Calculated properties

- Ti5In (P-62m), +1% biaxial strain in the (0001) plane, other dimensions held: HSE06 DOS near EF (about ±0.2 eV) 0.570 states/eV per atom, strain energy 3.284 meV per atom, average in-plane normal stress (+ tensile, − compressive) 2.882 GPa
- NbRuNiAl (I-4m2), at 8 GPa: LDA DOS near EF (about ±0.2 eV) 0.641 states/eV per atom, Fermi velocity averaged over the Fermi surface 2.442 10⁵ m/s